DFT-PBEsol predicts that a v_Cu^× center in Co4NiCu (P-6, #174) (calculated in a cell of 36 atoms) has a mean density of states in a window of roughly ±0.4 eV centred on E_F of 1.030 states/eV per atom, a spin polarization ratio near the Fermi energy of -66.41 % and a largest single-site spin moment (m_max) of 1.752 μB.
optB88-vdW predicts that a Si_Sn center in L12 Pd3Sn (1 out of 8) (remark: doubtful: it includes the strain energy of another functional's geometry) has a substitution energy E_sub of 0.69 eV.
AM05 predicts that a Mn_Mg^× center (next to 12 Mg) in Mg14YMn (P-6m2, #187) (pure-element reservoirs, 32-atom supercell) (remark: doubtful: it includes the strain energy of another functional's geometry) has a formation enthalpy of 1.15 eV.
mBEEF predicts that ScAuGa (P-6m2, #187) has a mean density of states in a window of roughly ±0.4 eV centred on E_F of 0.462 states/eV per atom.